| Formula | System | Theory | Remark | Quadrupole coupling C_Q of ⁷¹Ga [MHz] | Field-gradient asymmetry η |
|---|---|---|---|---|---|
| amorphous In-Ga-Zn-O (In:Ga:Zn = 1:1:2) | Ga atom (bonded to 5 O; to 4 O without the defect; 2.71 Å from the defect) at interstitial H (charge -1; as a hydroxyl; nearest metals Zn at 2.5 Å, Zn at 2.5 Å, Zn at 2.6 Å, Ga at 2.7 Å and In at 2.8 Å) | r2SCAN | such values missed their lab check; a learned potential made the glass; metals trap two of the electrons, and in HSE06 such forms are almost never as stable as charge +1; includes a lasting rearrangement of the glass | -10.8 | 0.12 |